First-principles data

- Al$_2$B$_3$N$_4$P [Imm2, No. 44], B-site Si (site 1 of 3), 6.67% Si: DFT (PBE) lattice constant a 2.924 Å, length of lattice vector b 2.937 Å, lattice parameter c 21.08 Å, average nearest-neighbor distance at the 4-coordinate dopant site 1.808 Å, ΔV$_{atom}$/V$_{atom}$ 1.542 %
- Ti$_2$NbVSi$_8$ [C222, No. 21]: DFT (PBEsol) (remark: doubtful: it includes the strain energy of another functional's geometry) enthalpy of formation -0.6 eV/atom
- ordered W$_{0.5}$Mo$_{0.5}$Te$_2$ [Pmma, No. 51]: rev-vdW-DF2 theoretical widest band gap in the vicinity of the Fermi level 0.756 eV, theoretical gap between the highest occupied and lowest unoccupied levels 0.756 eV
- LaCu$_2$Sn$_2$(100) [P4/nmm, No. 129], 9.0 Å film: r2SCAN meta-GGA mean density of states in a window of roughly ±0.2 eV centred on E$_F$ 0.505 states/eV per atom
- CsGaS$_2$-mC16(001), 13.8 Å film: HSE06 hybrid DFT ionization energy 5.9 eV
- Sc3RuC4 [Immm], (100) surface, 6.6 Å film: DFT (PBEsol) mean nearest-neighbor separation 1.834 Å, slab thickness between the outermost nuclei 5.093 Å, smallest interatomic separation 1.349 Å
- TiS2 [I-42d], (110) surface, 5.7 Å film: HSE06 hybrid DFT (remark: doubtful: the cells may differ in a second way, such as a distortion that only some of them made, so their differences needn't come from the stated change) theoretical direct gap E$_g$,dir 2.000 eV
- Ta$_5$NbC$_6$ [P2/m, No. 10], C-site P (site 3 of 4), 8.33% P: optB86b-vdW mean density of states in a window of roughly ±0.4 eV centred on E$_F$ 0.300 states/eV per atom
- Mg3Zn3SSe5 [Cm], (010) surface, 18.5 Å film: DFT (PBE) electron affinity 4.0 eV
- ordered Hf$_{0.5}$Zr$_{0.5}$C [R-3m, No. 166], Zr-site Y, under +1% of biaxial strain in the (0001) plane ({111} on the underlying cubic axes), 1 in 8: AM05 (remark: doubtful: it includes the strain energy of another functional's geometry) substitutional energy 1.7 eV
- zinc-blende GaAs, neutral Ga monovacancy, 54-atom cell: HSE06 hybrid DFT theoretical widest band gap in the vicinity of the Fermi level 0.804 eV, theoretical gap between the highest occupied and lowest unoccupied levels 0.147 eV, largest atomic spin magnetic moment 0.252 μB [measured: undoped GaAs (sphalerite, F-43m): band gap 1.42 eV (298 K)]
- CsRbPt$_3$S$_4$(110) [Fmm2, No. 42], 5.5 Å film: r2SCAN meta-GGA (remark: doubtful: it includes the strain energy of another functional's geometry) γ$_{surf}$ 0.8 J/m²